First-principles data

TlLaCu2O4 (space group P4/mmm, no. 123) by r²SCAN+rVV10 => incompressibility 105 GPa
CaRu2Ge2 (space group I4/mmm, no. 139) by r2SCAN => incompressibility 113 GPa
ScCoAs (space group Pnma), no spin by r2SCAN => incompressibility 151 GPa
YCo4Ge2 (space group P4_2/mnm, no. 136) by PBEsol => incompressibility 180 GPa
Hf2GeO6 (space group P-1, no. 2) by r2SCAN => incompressibility 165 GPa
DyPt2Ga (space group Pnma, no. 62) by PBE => incompressibility 129 GPa
CoCrO4 (space group Cmcm, no. 63) by r²SCAN+rVV10 => incompressibility 87 GPa
LiAl2SbO6 (space group Pmn2_1, no. 31) by r2SCAN => incompressibility 183 GPa